Relaxed structures from a DFT study of In at the coincidence interface of Mo(110) with Ta-terminated WC-type TaN(0001)

They can include metastable forms and reference structures, such as a clean host or a free molecule. Learned potentials proposed many of the starting structures, and made any amorphous part.

A slab (InMo89N42Ta56), relaxed in r2SCAN with the first 43 atoms held:
188
Lattice="0 7.7175 0 -13.6428 0 0 0 0 35.09" pbc="T T F"
N -2.921 0.584 13.675
N -5.828 1.098 13.682
N -8.746 1.564 13.696
N -11.68 2.104 13.707
N -0.978 2.755 13.675
N -3.889 3.339 13.678
N -6.8 3.826 13.684
N -9.723 4.302 13.704
N -12.662 4.89 13.697
N -1.952 5.534 13.675
N -4.857 6.083 13.681
N -7.773 6.551 13.688
N -10.701 7.053 13.709
N 0 7.683 13.682
Ta -1.297 1.133 15.141
Ta -12.984 3.204 15.148
Ta -2.275 3.939 15.149
Ta -0.32 6.031 15.143
Ta -11.999 0.39 15.154
Ta -4.219 1.757 15.163
Ta -7.124 2.152 15.162
Ta -10.029 2.562 15.171
Ta -5.192 4.478 15.163
Ta -8.088 4.849 15.164
Ta -11.01 5.319 15.166
Ta -3.247 6.723 15.158
Ta -6.16 7.177 15.162
Ta -9.056 7.554 15.168
Mo -5.319 0.777 17.499
Mo -13.533 0.854 17.535
Mo -8.064 0.914 17.482
Mo -10.793 0.975 17.549
Mo -6.231 3.389 17.485
Mo -0.805 3.413 17.541
Mo -8.98 3.528 17.492
Mo -4.416 5.9 17.528
Mo -7.147 6.01 17.481
Mo -9.89 6.125 17.516
Mo -2.626 0.784 17.587
Mo -3.522 3.332 17.566
Mo -11.696 3.512 17.573
Mo -12.614 6.034 17.56
Mo -1.721 5.962 17.573
Ta -12.003 0.514 6.506
Ta -1.284 1.071 6.501
Ta -4.21 1.624 6.5
Ta -7.134 2.17 6.505
Ta -10.056 2.718 6.508
Ta -12.978 3.272 6.505
Ta -2.26 3.829 6.5
Ta -5.185 4.379 6.502
Ta -8.108 4.925 6.506
Ta -11.029 5.474 6.507
Ta -0.309 6.03 6.503
Ta -3.235 6.586 6.5
Ta -6.16 7.134 6.503
Ta -9.082 7.68 6.507
N -2.911 0.523 7.968
N -5.835 1.071 7.971
N -8.758 1.614 7.976
N -11.68 2.165 7.975
N -0.961 2.725 7.97
N -3.886 3.28 7.968
N -6.809 3.824 7.972
N -9.732 4.368 7.977
N -12.655 4.924 7.974
N -1.936 5.484 7.969
N -4.86 6.035 7.969
N -7.784 6.577 7.974
N -10.706 7.125 7.976
N -13.629 7.683 7.971
Ta -12.007 0.506 9.383
Ta -1.288 1.07 9.376
Ta -4.213 1.625 9.377
Ta -7.136 2.166 9.381
Ta -10.059 2.708 9.386
Ta -12.982 3.266 9.381
Ta -2.263 3.829 9.376
Ta -5.187 4.379 9.378
Ta -8.111 4.918 9.383
Ta -11.033 5.465 9.385
Ta -0.314 6.027 9.379
Ta -3.238 6.587 9.376
Ta -6.162 7.132 9.379
Ta -9.085 7.671 9.385
N -2.913 0.534 10.819
N -5.835 1.074 10.823
N -8.758 1.602 10.832
N -11.682 2.153 10.831
N -0.964 2.729 10.821
N -3.887 3.29 10.819
N -6.809 3.822 10.825
N -9.733 4.354 10.833
N -12.657 4.916 10.827
N -1.939 5.491 10.819
N -4.861 6.042 10.821
N -7.783 6.57 10.829
N -10.707 7.11 10.833
N -13.632 7.681 10.823
Ta -12.009 0.488 12.272
Ta -1.292 1.083 12.262
Ta -4.215 1.648 12.265
Ta -7.134 2.166 12.27
Ta -10.059 2.683 12.277
Ta -12.984 3.258 12.269
Ta -2.267 3.85 12.262
Ta -5.188 4.398 12.267
Ta -8.109 4.907 12.272
Ta -11.034 5.44 12.276
Ta -0.317 6.03 12.265
Ta -3.241 6.611 12.264
Ta -6.161 7.142 12.268
Ta -9.084 7.651 12.275
Mo -4.435 2.131 19.743
Mo -9.88 2.175 19.737
Mo -7.157 2.156 19.708
Mo -8.065 4.739 19.713
Mo -5.34 4.709 19.731
Mo -10.792 4.751 19.748
Mo -8.969 7.318 19.718
Mo -6.249 7.29 19.714
Mo -1.692 2.133 19.786
Mo -12.622 2.17 19.781
Mo -13.527 4.73 19.8
Mo -2.605 4.699 19.77
Mo -11.708 7.322 19.764
Mo -3.519 7.273 19.761
Mo -0.785 7.289 19.798
Mo -7.16 6.016 21.95
Mo -13.52 0.869 22
Mo -10.787 0.879 21.97
Mo -8.068 0.873 21.952
Mo -5.343 0.861 21.959
Mo -2.619 0.862 21.984
Mo -11.697 3.446 21.986
Mo -6.253 3.437 21.952
Mo -3.521 3.431 21.983
Mo -0.79 3.443 22.001
Mo -8.974 3.451 21.957
Mo -12.608 6.014 21.997
Mo -9.886 6.025 21.969
Mo -4.435 6.002 21.968
Mo -1.705 6.013 21.996
Mo -12.607 2.153 24.218
Mo -9.889 2.151 24.205
Mo -7.154 2.158 24.188
Mo -4.43 2.167 24.2
Mo -1.694 2.169 24.225
Mo -13.52 4.73 24.213
Mo -10.791 4.724 24.211
Mo -8.064 4.729 24.191
Mo -5.339 4.735 24.194
Mo -2.609 4.738 24.215
Mo -11.705 7.293 24.223
Mo -8.973 7.298 24.195
Mo -6.25 7.307 24.189
Mo -3.513 7.312 24.211
Mo -0.791 7.309 24.219
Mo -10.785 0.855 26.439
Mo -8.065 0.872 26.427
Mo -5.338 0.874 26.429
Mo -2.616 0.891 26.441
Mo -8.966 3.43 26.421
Mo -6.25 3.449 26.433
Mo -0.794 3.44 26.446
Mo -3.526 3.457 26.445
Mo -12.605 6.023 26.445
Mo -9.875 6.007 26.443
Mo -7.154 6.013 26.431
Mo -4.437 6.033 26.424
Mo -13.521 0.873 26.456
Mo -11.715 3.449 26.466
Mo -1.684 6.014 26.468
Mo -12.536 2.075 28.558
Mo -9.877 2.112 28.577
Mo -7.161 2.173 28.554
Mo -4.422 2.167 28.56
Mo -1.66 2.22 28.596
Mo -10.684 4.676 28.556
Mo -8.055 4.729 28.576
Mo -5.344 4.739 28.576
Mo -2.715 4.79 28.558
Mo -11.737 7.246 28.595
Mo -8.978 7.3 28.559
Mo -6.24 7.295 28.554
Mo -3.521 7.355 28.578
Mo -0.864 7.39 28.561
In -13.521 4.732 29.159

A slab (InMo89N42Ta56), relaxed in r2SCAN with the first 43 atoms held:
188
Lattice="0 7.7175 0 -13.6428 0 0 0 0 35.09" pbc="T T F"
N -2.921 0.584 13.675
N -5.828 1.098 13.682
N -8.746 1.564 13.696
N -11.68 2.104 13.707
N -0.978 2.755 13.675
N -3.889 3.339 13.678
N -6.8 3.826 13.684
N -9.723 4.302 13.704
N -12.662 4.89 13.697
N -1.952 5.534 13.675
N -4.857 6.083 13.681
N -7.773 6.551 13.688
N -10.701 7.053 13.709
N 0 7.683 13.682
Ta -1.297 1.133 15.141
Ta -12.984 3.204 15.148
Ta -2.275 3.939 15.149
Ta -0.32 6.031 15.143
Ta -11.999 0.39 15.154
Ta -4.219 1.757 15.163
Ta -7.124 2.152 15.162
Ta -10.029 2.562 15.171
Ta -5.192 4.478 15.163
Ta -8.088 4.849 15.164
Ta -11.01 5.319 15.166
Ta -3.247 6.723 15.158
Ta -6.16 7.177 15.162
Ta -9.056 7.554 15.168
Mo -5.319 0.777 17.499
Mo -13.533 0.854 17.535
Mo -8.064 0.914 17.482
Mo -10.793 0.975 17.549
Mo -6.231 3.389 17.485
Mo -0.805 3.413 17.541
Mo -8.98 3.528 17.492
Mo -4.416 5.9 17.528
Mo -7.147 6.01 17.481
Mo -9.89 6.125 17.516
Mo -2.626 0.784 17.587
Mo -3.522 3.332 17.566
Mo -11.696 3.512 17.573
Mo -12.614 6.034 17.56
Mo -1.721 5.962 17.573
In -12.346 6.548 4.141
Ta -12.003 0.546 6.504
Ta -1.287 1.072 6.499
Ta -4.207 1.628 6.498
Ta -7.129 2.171 6.504
Ta -10.05 2.718 6.506
Ta -12.976 3.274 6.501
Ta -2.272 3.825 6.499
Ta -5.185 4.383 6.501
Ta -8.099 4.917 6.503
Ta -11.001 5.444 6.507
Ta -0.354 6.013 6.503
Ta -3.245 6.583 6.499
Ta -6.158 7.141 6.5
Ta -9.074 7.68 6.503
N -2.914 0.526 7.965
N -5.835 1.072 7.971
N -8.755 1.613 7.972
N -11.679 2.169 7.972
N -0.965 2.722 7.963
N -3.887 3.281 7.97
N -6.808 3.826 7.973
N -9.724 4.362 7.977
N -12.657 4.914 7.966
N -1.946 5.481 7.969
N -4.86 6.036 7.969
N -7.78 6.579 7.971
N -10.697 7.126 7.967
N -13.636 7.686 7.965
Ta -12.007 0.503 9.382
Ta -1.29 1.07 9.377
Ta -4.214 1.626 9.378
Ta -7.135 2.166 9.383
Ta -10.057 2.707 9.387
Ta -12.982 3.265 9.382
Ta -2.265 3.829 9.378
Ta -5.188 4.38 9.379
Ta -8.108 4.918 9.384
Ta -11.033 5.466 9.384
Ta -0.313 6.027 9.378
Ta -3.24 6.588 9.377
Ta -6.162 7.132 9.38
Ta -9.082 7.671 9.384
N -2.914 0.534 10.819
N -5.834 1.074 10.823
N -8.757 1.601 10.831
N -11.682 2.152 10.829
N -0.964 2.728 10.82
N -3.888 3.29 10.82
N -6.808 3.822 10.826
N -9.732 4.355 10.832
N -12.657 4.917 10.825
N -1.939 5.492 10.819
N -4.861 6.042 10.821
N -7.783 6.57 10.828
N -10.707 7.11 10.831
N -13.632 7.68 10.822
Ta -12.009 0.488 12.272
Ta -1.292 1.083 12.262
Ta -4.215 1.648 12.266
Ta -7.134 2.166 12.27
Ta -10.059 2.683 12.277
Ta -12.984 3.258 12.269
Ta -2.267 3.85 12.262
Ta -5.187 4.398 12.267
Ta -8.109 4.907 12.273
Ta -11.034 5.44 12.276
Ta -0.317 6.03 12.265
Ta -3.241 6.611 12.264
Ta -6.16 7.142 12.268
Ta -9.083 7.651 12.275
Mo -4.434 2.132 19.744
Mo -9.878 2.177 19.736
Mo -7.156 2.158 19.707
Mo -8.064 4.741 19.712
Mo -5.34 4.711 19.73
Mo -10.79 4.752 19.748
Mo -8.969 7.32 19.718
Mo -6.247 7.291 19.713
Mo -1.691 2.135 19.785
Mo -12.621 2.171 19.78
Mo -13.526 4.732 19.798
Mo -2.605 4.702 19.77
Mo -11.707 7.324 19.763
Mo -3.518 7.274 19.761
Mo -0.784 7.291 19.797
Mo -8.064 0.876 21.95
Mo -13.518 0.872 21.998
Mo -10.786 0.883 21.969
Mo -5.344 0.864 21.957
Mo -2.617 0.865 21.983
Mo -6.25 3.441 21.953
Mo -3.52 3.431 21.982
Mo -0.789 3.446 21.997
Mo -11.697 3.452 21.981
Mo -8.972 3.453 21.959
Mo -12.606 6.017 21.993
Mo -9.884 6.031 21.968
Mo -7.16 6.018 21.951
Mo -4.433 6.005 21.97
Mo -1.701 6.013 21.991
Mo -12.604 2.161 24.213
Mo -9.883 2.161 24.194
Mo -7.152 2.165 24.189
Mo -4.428 2.164 24.203
Mo -1.689 2.173 24.224
Mo -13.518 4.735 24.223
Mo -10.786 4.734 24.208
Mo -8.06 4.736 24.19
Mo -5.338 4.737 24.193
Mo -2.61 4.736 24.212
Mo -11.704 7.297 24.222
Mo -8.97 7.309 24.197
Mo -6.247 7.309 24.19
Mo -3.514 7.311 24.201
Mo -0.789 7.309 24.215
Mo -13.518 0.878 26.449
Mo -10.789 0.873 26.439
Mo -8.058 0.882 26.43
Mo -5.339 0.875 26.432
Mo -2.606 0.883 26.441
Mo -8.968 3.443 26.42
Mo -11.715 3.468 26.45
Mo -6.246 3.455 26.439
Mo -3.518 3.453 26.448
Mo -9.877 6.021 26.445
Mo -7.152 6.018 26.438
Mo -4.429 6.031 26.423
Mo -0.782 3.451 26.458
Mo -12.612 6.022 26.458
Mo -1.678 6.006 26.452
Mo -12.584 2.135 28.534
Mo -1.694 2.107 28.533
Mo -10.709 4.73 28.542
Mo -2.682 4.749 28.544
Mo -0.809 7.342 28.537
Mo -11.696 7.369 28.532
Mo -4.438 2.137 28.557
Mo -9.878 2.175 28.56
Mo -7.159 2.199 28.559
Mo -8.096 4.745 28.569
Mo -5.298 4.734 28.569
Mo -8.955 7.341 28.556
Mo -6.235 7.28 28.559
Mo -3.513 7.302 28.561
